{"compound": "Rb3KZn2SnPb", "space_group": "Pm", "method": "PBEsol", "volume [Å³/atom]": 37.7}
{"compound": "CaPdIn5", "space_group": "No. 123", "method": "vdW-DF2", "density of states within about 0.4 eV of the Fermi level [states/eV per atom]": 0.379}
{"compound": "La2Au3ZnGa4", "space_group": "No. 115", "system": "Al_{Ga} center (site 1 of 3), 1/16 substitution", "method": "r2SCAN+SOC", "remark": "doubtful: it includes the strain energy of another functional's geometry", "substitution energy [eV]": -0.27}
{"compound": "SrPdAg", "space_group": "No. 74", "method": "PBEsol", "theoretical band gap [eV]": 0.00}
{"compound": "CdZn2S2Te (11-20) surface", "space_group": "No. 156", "system": "film 10.2 angstroms in thickness", "method": "HSE06", "mean distance to the nearest neighbour [Å]": 2.399, "distance between the film's outermost nuclei [Å]": 9.056, "shortest distance between two atoms [Å]": 2.272}
{"compound": "Mg2Ge3O8", "space_group": "P63mc", "system": "Zn substituting for Mg (4-fold site), 1 in 4", "method": "r2SCAN", "substitution energy [eV]": 2.57}
{"compound": "RbNaZnS2 (100) surface", "space_group": "No. 15", "system": "film 10.1 angstroms in thickness", "method": "r2SCAN+SOC", "electron affinity [eV]": 2.90}
{"compound": "PtSn2 (010) surface", "space_group": "No. 14", "system": "film 6.6 angstroms in thickness", "method": "HSE06", "work function [eV]": 4.24}
{"compound": "Cs2PdSeTe", "space_group": "No. 8", "system": "Bi_{Te} center, 1/7 substitution", "method": "PBEsol", "net spin moment of the cell [μB]": 1, "largest spin moment on one atom [μB]": 0.213}
{"compound": "RhCo3Ni2", "space_group": "No. 6", "method": "HSEsol", "theoretical band gap [eV]": 0.00}
{"compound": "Zn2HfO4", "space_group": "No. 12", "system": "Ga_{Zn} center, 1/10 substitution", "method": "HSE06", "theoretical widest gap near the Fermi level [eV]": 4.272, "theoretical gap between filled and empty levels [eV]": 0.000}
{"compound": "HfCrP (10-10) surface", "space_group": "No. 189", "system": "film 11.4 angstroms in thickness", "method": "PBEsol", "mean distance to the nearest neighbour [Å]": 2.455, "distance between the film's outermost nuclei [Å]": 10.07, "shortest distance between two atoms [Å]": 2.327}